Calculated properties

With vdW-DF3-opt2, we obtain for Ge3Si in Pmma, #51 (under biaxial strain of +1.5% in the (010) plane) a theoretical band gap of 0.00 eV. Calculations on Pb2Ge2S3Se in R-3m, #166 with HSE yield a theoretical band gap of 0.46 eV. Calculations on CsRbGeBr4 in I4mm, #107 ((110)-plane biaxial strain: +2%, cell clamped out of plane) with evGW0@r2SCAN yield a theoretical band gap of 2.58 eV. With HSE, we obtain for MgSn5 in P-62m (+2.25% uniaxial strain along [0001]) a theoretical band gap of 0.00 eV. Calculations on AuGeTaO5 in C2/c, #15 (in the AgGeTaO5 lattice) with HSE yield a theoretical band gap of 2.52 eV. With MN12-SX, we obtain for In4Al2AsPSb4 in C2, #5 (at p = 2 GPa) a theoretical band gap of 0.55 eV. Calculations on chalcopyrite silver selenogallate with GLLB-SC yield a theoretical band gap of 1.11 eV. In the lab, AgGaSe2 (I-42d) shows a band gap of 1.74 eV (chalcopyrite, direct). With GGA-PBEsol, we obtain for Au2AgPdIn2 in P-4m2 a theoretical band gap of 0.00 eV. Calculations on Hg8S6SeTe in R3m with HSEsol yield a theoretical band gap of 0.00 eV. With GW (G0W0@HSE06), we obtain for RbCdTlCl6 in P312, #149 a theoretical band gap of 5.27 eV. With DD-r2SCANH, we obtain for Sn3H12GaN in R3m, #160 a theoretical band gap of 6.36 eV. With rev-vdW-DF2, we obtain for LiGaSeS in I212121, #24 a theoretical band gap of 2.30 eV. With OFR2, we obtain for IrAg2CuAl4 in P3m1, #156 (uniaxial strain ∥ [11-20]: +1.6%) a theoretical band gap of 0.00 eV. With HSE, we obtain for HgZn3SSe3 in Cm, #8 a theoretical band gap of 1.55 eV. With HSE, we obtain for MgCdZn4O6 in Pmm2, #25 a theoretical band gap of 2.17 eV. With r²SCAN, we obtain for MgTiN2 in R-3m, #166 (at p = 4.5 GPa) a theoretical band gap of 0.63 eV.